Computed values

Crystal, Space group, System, Functional, Remark, Result
calcium gallium oxide Ca2Ga2O5, #46, (010) facet, DFT-r2SCAN, -, γ_surf 1.27 J m⁻²
zinc molybdenum oxide Zn3MoO6, #146, -, "r2SCAN+U, an upper bound", -, ferroelectric double-well depth 27.7 meV/atom; polarization switching barrier 27.7 meV/atom
zinc manganese oxide Zn3MnO4, #31, -, r2SCAN+U, the magnetic order is undecided, largest atom-resolved magnetic moment 4.06 μB; saturation magnetic polarisation Js 0.60 T; FM stabilisation energy against the most favourable competing order 0.0 meV per magnetic atom
Cs2Hg2ZnSnAs4, #21, temperature: 300, "Boltzmann equation in PET-MAD, on a structure that the potential relaxed and DFT didn't", -, "MLIP-BTE fraction of phonon thermal conductivity arising from intermode tunneling at 300 K 13.21 %; Γ_4ph/Γ_total of heat-carrying modes (300 K, BTE, ML potential) 20.8 %; Λ50 at 300 K (phonon BTE, MLIP) 8.2 nm; κph(300 K) along a from Boltzmann transport with a machine-learned force field 0.72 W/m-K; lattice thermal conductivity κb at 300 K from BTE calculations with an ML potential 0.24 W/m-K; lattice thermal conductivity κL in the c direction at 300 K from the phonon BTE with a machine learning interatomic potential 0.85 W/m-K"
Cu2HgSiTeS3, #8, -, "HSE06, with r2SCAN's spin-orbit correction", -, theoretical bandgap of the photodiode absorber 1.21 eV
NaLiSn2Br3Cl3, #146, -, DFT-r2SCAN, -, r2SCAN-calculated ε_inf 3.79
rubidium osmium oxide RbOsO4, #88, -, DFT-r2SCAN, -, compression modulus 22 GPa
rhodium tin germanide Rh3Sn2Ge, #189, -, DFT-r2SCAN, -, modulus of rigidity (G) 68 GPa; modulus of elasticity in tension 176 GPa
Be2InGa3Sn2As8, #3, -, "Kwant, on bands from HSE06 with spin-orbit coupling", "for an indirect gap, without phonons", tunnel diode peak current density JP 2.7 log₁₀ of A/cm²; area-specific tunnel resistance at V = 0 -4.4 log₁₀ of Ω cm²; tunneling current density at 0.3 V reverse bias 4.8 log₁₀ of A/cm²
aluminum titanium niobium nitride AlTi3Nb2N3, #123, spin-orbit: if heavy, anisotropic Eliashberg theory in r2SCAN, -, "Tc (anisotropic Eliashberg, r2SCAN, any SOC correction included) 5.0 K"
CsKPdC2, P41212, -, DFT-PBEsol, -, net spin moment 0.00 μ_B/atom
β-NiNb2O6, -, -, "HSE06, on the structure from r2SCAN+U", -, ε_inf 5.07
Cr4AlSiB4, P2/m, -, DFT-r2SCAN, -, density 5.63 g/cm³; decomposition energy ΔEd (compound minus competing phases) 19 meV/atom; atomisation energy per atom 5.06 eV/atom; DOS at EF 0.26 per eV per atom
scandium zinc gallium germanide ScZnGaGe, #47, -, DFT-r2SCAN, -, E_form -0.44 eV/atom
Cu6Be6Zn, I4/mmm, -, DFT-r2SCAN, -, rms Fermi velocity 10.71 10⁵ m/s
Zr3B2N2(10-13) slab, #187, -, DFT-r2SCAN, -, γ_surf 2.45 J m⁻²
MoB2O6, #5, -, DFT-HSE06, -, theoretical direct band gap 5.92 eV; theoretical fundamental gap including spin–orbit effects 5.85 eV; density 2.81 g/cm³; decomposition energy ΔEd (compound minus competing phases) 42 meV/atom
SrThAsP, F-43m, (100) surface, r2SCAN+rVV10, -, γ_surf 0.78 J m⁻²
palladium tin sulfide PdSnS, #198, -, r2SCAN+rVV10, -, compression modulus 109 GPa
cesium americium oxide CsAmO4, #14, -, DFT-r2SCAN, the magnetic order is undecided, largest atom-resolved magnetic moment 2.21 μB; saturation magnetic polarisation Js 0.22 T; FM stabilisation energy against the most favourable competing order 0.0 meV per magnetic atom
D019 Co3Pt, -, -, DFT-r2SCAN, -, density 12.87 g/cm³; decomposition energy ΔEd (compound minus competing phases) -49 meV/atom; atomisation energy per atom 5.08 eV/atom; DOS at EF 0.49 per eV per atom
hafnium nickel gallium antimonide Hf2Ni2GaSb, #122, -, DFT-r2SCAN, -, E_form -0.72 eV/atom
zinc vanadium oxide ZnV2O6, #60, -, r2SCAN+U, -, net spin moment 0.00 μ_B/atom
rutile ZnF2, P42/mnm, -, DFT-r2SCAN, -, net spin moment 0.00 μ_B/atom